Simulation summary

- In₅Ca in Cmmm: r²SCAN unscreened plasma energy of free electrons 6.28 eV, least unscreened plasma energy over polarisations 5.18 eV, lowest plasmon 11.19 eV, plasmonic quality −ε1/ε2 at 633 nm 1.3, sunlight absorbed by an opaque piece 18 %, daylight through a 10 nm film 15 %
- Pd₃Y in P6₃/mmc: r²SCAN unscreened plasma energy of free electrons 3.87 eV, least unscreened plasma energy over polarisations 3.58 eV, lowest plasmon 9.86 eV, sunlight absorbed by an opaque piece 48 %, daylight through a 10 nm film 24 %, width of hyperbolic range 0.00 eV
- InZr₃C in Cmcm: r²SCAN unscreened plasma energy of free electrons 3.68 eV, least unscreened plasma energy over polarisations 2.23 eV, lowest plasmon 16.43 eV, sunlight absorbed by an opaque piece 51 %, daylight through a 10 nm film 28 %, width of hyperbolic range 0.00 eV
- SnMnZr in P6₃/mmc: r²SCAN unscreened plasma energy of free electrons 3.64 eV, least unscreened plasma energy over polarisations 2.87 eV, lowest plasmon 16.13 eV, sunlight absorbed by an opaque piece 48 %, daylight through a 10 nm film 27 %, width of hyperbolic range 0.00 eV
- AuTi₂ZrC in P4/mmm: r²SCAN unscreened plasma energy of free electrons 2.75 eV, least unscreened plasma energy over polarisations 2.66 eV, lowest plasmon 14.36 eV, sunlight absorbed by an opaque piece 50 %, daylight through a 10 nm film 21 %, width of hyperbolic range 0.00 eV
- BiRhLa in Pnma: r²SCAN unscreened plasma energy of free electrons 2.94 eV, least unscreened plasma energy over polarisations 2.77 eV, lowest plasmon 12.14 eV, sunlight absorbed by an opaque piece 54 %, daylight through a 10 nm film 29 %, width of hyperbolic range 0.00 eV
- Cu₃Pt₂Pd₂ in C2/m: r²SCAN unscreened plasma energy of free electrons 4.36 eV, least unscreened plasma energy over polarisations 3.89 eV, plasmonic quality −ε1/ε2 at 633 nm 0.66, sunlight absorbed by an opaque piece 29 %, daylight through a 10 nm film 23 %, width of hyperbolic range 0.00 eV
- Sn₂Rh₇Sr₃ in R3̄m: r²SCAN unscreened plasma energy of free electrons 2.43 eV, lowest plasmon 10.66 eV, plasmonic quality −ε1/ε2 at 633 nm 0.43, sunlight absorbed by an opaque piece 38 %, daylight through a 10 nm film 26 %, width of hyperbolic range 0.00 eV
- IrNi₅Co₂ in Immm: r²SCAN unscreened plasma energy of free electrons 4.90 eV, least unscreened plasma energy over polarisations 4.04 eV, plasmonic quality −ε1/ε2 at 633 nm 0.49, sunlight absorbed by an opaque piece 29 %, daylight through a 10 nm film 14 %, width of hyperbolic range 0.00 eV
- B2 YbZn in Pm-3m: r²SCAN unscreened plasma energy of free electrons 4.43 eV, lowest plasmon 11.71 eV, plasmonic quality −ε1/ε2 at 633 nm 0.70, sunlight absorbed by an opaque piece 35 %, daylight through a 10 nm film 40 %, mean interband ε2 from 800 to 2500 nm 43
- GaPt₅Sc₆ in P2/m: r²SCAN unscreened plasma energy of free electrons 4.90 eV, least unscreened plasma energy over polarisations 4.52 eV, lowest plasmon 12.88 eV, plasmonic quality −ε1/ε2 at 633 nm 0.66, sunlight absorbed by an opaque piece 39 %, daylight through a 10 nm film 51 %
- ZnAg₃Mg₄Sr₂ in P4̄m2: r²SCAN unscreened plasma energy of free electrons 5.00 eV, least unscreened plasma energy over polarisations 4.16 eV, lowest plasmon 8.59 eV, plasmonic quality −ε1/ε2 at 633 nm 2.4, sunlight absorbed by an opaque piece 18 %, daylight through a 10 nm film 44 %
- GaNi₄Y in P6̄m2: r²SCAN unscreened plasma energy of free electrons 3.46 eV, least unscreened plasma energy over polarisations 2.74 eV, lowest plasmon 14.45 eV, plasmonic quality −ε1/ε2 at 633 nm 0.47, sunlight absorbed by an opaque piece 36 %, daylight through a 10 nm film 27 %
- In₄CuBa in Pmma: r²SCAN unscreened plasma energy of free electrons 4.31 eV, least unscreened plasma energy over polarisations 2.92 eV, lowest plasmon 10.61 eV, plasmonic quality −ε1/ε2 at 633 nm 0.21, sunlight absorbed by an opaque piece 32 %, daylight through a 10 nm film 14 %
- PtCoV₂ in P4/mmm: r²SCAN unscreened plasma energy of free electrons 5.46 eV, least unscreened plasma energy over polarisations 4.44 eV, lowest plasmon 12.55 eV, plasmonic quality −ε1/ε2 at 633 nm 0.04, sunlight absorbed by an opaque piece 35 %, daylight through a 10 nm film 12 %
- In₂Pd₄YSr in P6̄m2: r²SCAN unscreened plasma energy of free electrons 5.22 eV, least unscreened plasma energy over polarisations 3.36 eV, lowest plasmon 10.03 eV, plasmonic quality −ε1/ε2 at 633 nm 0.51, sunlight absorbed by an opaque piece 35 %, daylight through a 10 nm film 45 %
- NiMg₂P in Amm2: r²SCAN unscreened plasma energy of free electrons 4.80 eV, least unscreened plasma energy over polarisations 3.31 eV, lowest plasmon 16.44 eV, plasmonic quality −ε1/ε2 at 633 nm 0.40, sunlight absorbed by an opaque piece 43 %, daylight through a 10 nm film 39 %
- Al₂RhRu in P4/mmm: r²SCAN unscreened plasma energy of free electrons 6.15 eV, least unscreened plasma energy over polarisations 5.93 eV, lowest plasmon 20.96 eV, sunlight absorbed by an opaque piece 43 %, daylight through a 10 nm film 36 %, width of hyperbolic range 0.00 eV
- PtCo₃ in Pmm2: r²SCAN unscreened plasma energy of free electrons 5.81 eV, least unscreened plasma energy over polarisations 5.48 eV, lowest plasmon 22.28 eV, plasmonic quality −ε1/ε2 at 633 nm 0.34, sunlight absorbed by an opaque piece 31 %, daylight through a 10 nm film 13 %
- PaCe₂O₆ in P3̄m1: r²SCAN unscreened plasma energy of free electrons 0.36 eV, least unscreened plasma energy over polarisations 0.13 eV, lowest plasmon 0.25 eV, interband onset 3.36 eV, width of clear window above plasmon 3.11 eV, sunlight absorbed by an opaque piece 83 %
- Co₂La₂Cl in P6̄m2: r²SCAN unscreened plasma energy of free electrons 2.16 eV, least unscreened plasma energy over polarisations 1.12 eV, lowest plasmon 9.30 eV, sunlight absorbed by an opaque piece 54 %, daylight through a 10 nm film 29 %, width of hyperbolic range 0.00 eV
- RhTi in P4/mmm: r²SCAN unscreened plasma energy of free electrons 5.44 eV, least unscreened plasma energy over polarisations 4.88 eV, lowest plasmon 11.86 eV, plasmonic quality −ε1/ε2 at 633 nm 0.04, sunlight absorbed by an opaque piece 41 %, daylight through a 10 nm film 25 %
- AlZn₂Au₅ in Pbam: r²SCAN unscreened plasma energy of free electrons 7.64 eV, least unscreened plasma energy over polarisations 7.30 eV, plasmonic quality −ε1/ε2 at 633 nm 0.95, sunlight absorbed by an opaque piece 22 %, daylight through a 10 nm film 24 %, width of hyperbolic range 0.00 eV
- Rh₂Sc₇Te₂ in Imm2: r²SCAN unscreened plasma energy of free electrons 1.51 eV, least unscreened plasma energy over polarisations 0.97 eV, lowest plasmon 14.73 eV, sunlight absorbed by an opaque piece 51 %, daylight through a 10 nm film 40 %, width of hyperbolic range 0.00 eV
- 6H-BaRuO3 in P63/mmc: r²SCAN unscreened plasma energy of free electrons 1.57 eV, least unscreened plasma energy over polarisations 1.23 eV, sunlight absorbed by an opaque piece 72 %, daylight through a 10 nm film 81 %, width of hyperbolic range 0.00 eV, mean interband ε2 from 800 to 2500 nm 11
- Mg5Al2 in C2/m: r²SCAN unscreened plasma energy of free electrons 7.37 eV, least unscreened plasma energy over polarisations 6.80 eV, lowest plasmon 12.26 eV, plasmonic quality −ε1/ε2 at 633 nm 2.0, sunlight absorbed by an opaque piece 13 %, daylight through a 10 nm film 16 %
- UHg₂F₆ in P3̄1m: r²SCAN+rVV10 unscreened plasma energy of free electrons 2.89 eV, least unscreened plasma energy over polarisations 0.19 eV, lowest plasmon 1.65 eV, width of clear window above plasmon 0.86 eV, sunlight absorbed by an opaque piece 67 %, daylight through a 10 nm film 93 %
- BaPtAl4Ge2 in R-3m: r²SCAN unscreened plasma energy of free electrons 3.84 eV, least unscreened plasma energy over polarisations 3.30 eV, lowest plasmon 13.01 eV, sunlight absorbed by an opaque piece 52 %, daylight through a 10 nm film 28 %, width of hyperbolic range 0.00 eV
- BaAu2ZnGa in I-4m2: r²SCAN unscreened plasma energy of free electrons 4.69 eV, least unscreened plasma energy over polarisations 3.33 eV, lowest plasmon 9.69 eV, plasmonic quality −ε1/ε2 at 633 nm 0.48, sunlight absorbed by an opaque piece 35 %, daylight through a 10 nm film 24 %
- In₈PdSr₂ in P4/mmm: r²SCAN unscreened plasma energy of free electrons 5.08 eV, least unscreened plasma energy over polarisations 4.14 eV, lowest plasmon 11.28 eV, plasmonic quality −ε1/ε2 at 633 nm 1.1, sunlight absorbed by an opaque piece 23 %, daylight through a 10 nm film 21 %
- SnSrRbSe₃ in Cmcm: r²SCAN+rVV10 unscreened plasma energy of free electrons 2.51 eV, least unscreened plasma energy over polarisations 0.14 eV, lowest plasmon 1.80 eV, interband onset 2.43 eV, width of clear window above plasmon 0.62 eV, sunlight absorbed by an opaque piece 72 %
- Ti5Zn2Ga5 in C2/m: r²SCAN unscreened plasma energy of free electrons 2.23 eV, least unscreened plasma energy over polarisations 1.73 eV, lowest plasmon 16.05 eV, sunlight absorbed by an opaque piece 46 %, daylight through a 10 nm film 24 %, width of hyperbolic range 0.00 eV